Calculated properties

According to RPBE//rev-vdW-DF2, H_ad on acac/Rh(211) with an acac areal density of 1.7 nm⁻² (1.78 nm² cell, acac: acetylacetonate) (remark: the same calculation in rev-vdW-DF2 missed its lab check on clean surfaces) has a ΔE_form, H₂(g) reference of -0.43 eV.
At the PBEsol level, the band of the antisymmetric Si-N stretch of NH bonded to two Si (the higher in wavenumber of 2 such; one mode per cell) at the reacting site after the step N-H* + Si(nPr)Cl3 → N-Si(nPr)Cl2* + HCl on β-Si3N4(0001) with 6.0 NH2 and 6.0 NH per nm² (1.5 nm² cell) (remark: not checked against measurements; the product may have lower forms) shows an out-of-plane IR intensity per cell of 110 km/mol.